Simulation summary

According to hybrid DFT (HSE06), tetragonal HfMo5 [No. 123] (remark: without LO-TO splitting) has an ω_max(Γ) of 288 cm⁻¹. At the OFR2 level, tetragonal WRu2Ni [No. 139] shows a volume per atom of 13 Å³ per atom. At the hybrid DFT (HSE06) level, rhombohedral Hg5STe4 [No. 160] (remark: doubtful: it includes the strain energy of another functional's geometry) shows a formation energy per atom of -0.2 eV per atom. At the DFT (r2SCAN) level, rhombohedral Hf2TaN2 [No. 160] shows a resistivity ρ at 300 K of 61 μΩ·cm. According to HSE06+D3(BJ), rhombohedral InSb3SeTe5 [No. 160] has a calculated Eg of 0.4 eV. At the hybrid DFT (HSE06) level, rhombohedral ScTiN2 [No. 166] (remark: without LO-TO splitting) shows an ω_max(Γ) of 647 cm⁻¹. According to hybrid DFT (HSE06), monoclinic Zr2V2CN3 [No. 6] has a calculated Eg of 0.0 eV. At the rVV10 level, trigonal Sn3TeS3Se2 [No. 156] shows a lowest zone-center optical phonon frequency (negative if imaginary) of 18.55 cm⁻¹. According to BEEF-vdW, double perovskite strontium aluminum tantalate [No. 225] (+1.2% uniaxial strain along [001]) (remark: without LO-TO splitting) has an ω_max(Γ) of 823 cm⁻¹. According to GW (G₀W₀@PBE), frankdicksonite (barium fluoride) (-3% biaxial strain in the (001) plane) has a calculated min. direct gap of 9.855 eV. In the lab, unstrained BaF2 (fluorite, Fm-3m) shows a smallest direct gap of 11.0 eV (single crystal, Γ15-Γ1 interband transition, above exciton peak, reflection spectra). At the GAM level, tetragonal RbNaIn2Si2 [No. 99] shows a lowest zone-center optical phonon frequency (negative if imaginary) of 60.54 cm⁻¹. According to hybrid DFT (HSE06), trigonal RbPbIrH6 [No. 156] has a calculated Eg of 2.8 eV. At the DFT-PBEsol level, hexagonal RuAl5 [No. 189] shows a lowest zone-center optical phonon frequency (negative if imaginary) of 134.9 cm⁻¹, a phonon-induced electrical resistivity parallel to the basal plane at room temperature of 34.38 μΩ·cm, a phonon contribution to the c-axis resistivity at room temperature of 32.75 μΩ·cm, a λep of 0.471 and an electron mean free path at room temperature of 5.584 nm. According to DFT (r2SCAN), Li2LuBiTe4 [P2/m] has a volume per atom of 29 Å³ per atom. According to DFT (LDA), orthorhombic Co3Ga2B2 [No. 65] (on the lattice of Co3Al2B2) has a density of states N(E) averaged over approximately EF ± 0.2 eV of 0.652 states/eV per atom. At the DFT-PBEsol level, orthorhombic Ga5AlP4Sb2 [No. 25] (remark: doubtful) shows an electron band mass of 0.11 m0. At the PET-MAD-S 1.6 (machine-learned potential) level, rhombohedral antimony selenide [No. 167] shows a formation energy per atom of -0.2 eV per atom. In the lab, Sb2Se3 (Pnma) shows a formation enthalpy of -30.5 kcal/mol (298 K, high-temperature calorimetry). At the MACE-MPA-0 (machine-learned potential) level, rhombohedral GaAl3P2Bi2 [No. 160] (+1.5% biaxial strain in the (0001) plane) shows a lowest zone-center optical phonon frequency (negative if imaginary) of 35.58 cm⁻¹. At the DFT (LDA) level, L12 PdCu3 [No. 221] (at 4.5 GPa) (remark: without LO-TO splitting) shows an ω_max(Γ) of 272 cm⁻¹. At the SevenNet-l3i5 (machine-learned potential) level, tetragonal BaPdAlSi2 [No. 107] shows a B0 of 80 GPa. At the SevenNet-l3i5 (machine-learned potential) level, tetragonal Fe2Pd5Pt [No. 139] shows a B0 of 192 GPa. According to hybrid DFT (HSE06), triclinic MgCdSeS [No. 1] has a calculated Eg of 2.4 eV. According to hybrid DFT (HSE06), cubic MgZrRhAl [No. 216] has a formation energy per atom of -0.7 eV per atom. At the DFT-PBEsol level, cubic NbRuFe4 [No. 216] shows a B0 of 230 GPa. At the PET-MAD-S 1.6 (machine-learned potential) level, tetragonal LuIn [No. 123] shows a volume per atom of 25 Å³ per atom. According to DFT-PBEsol, tetragonal Sr2MnSnO6 [No. 87] (-2.4% biaxial strain in the (001) plane) has a volume per atom of 12 Å³ per atom. According to DFT (r2SCAN), trigonal InAl3N2As2 [No. 156] (at 10 GPa) has a unit-cell parameter a of 3.552 angstrom, a length of lattice vector c of 11.82 angstrom, a ρ of 4.803 g/cm^3, a mean distance to the closest neighbouring atom of 2.113 angstrom, a minimum distance from As to its nearest neighbors of 2.291 angstrom and a maximum distance from As to its first-shell neighbors of 2.368 angstrom. According to DFT-PBEsol, monoclinic K2CaPbO4 [No. 10] has a polycrystalline transverse sound velocity of 2.898 km/s and a Debye temperature (elastic) of 383.9 K. According to DFT (LDA), Sn3CSi [R3m] has a calculated Eg of 0.0 eV. According to EAM (force field), hexagonal Ti2Al [No. 189] has a lowest zone-center optical phonon frequency (negative if imaginary) of 99.97 cm⁻¹. According to DFT-PBEsol, tetragonal V2NiSi [No. 123] (remark: without LO-TO splitting) has an ω_max(Γ) of 392 cm⁻¹. According to hybrid DFT (HSE06), Li2SiF6 [P-31m] has a calculated Eg of 11.2 eV.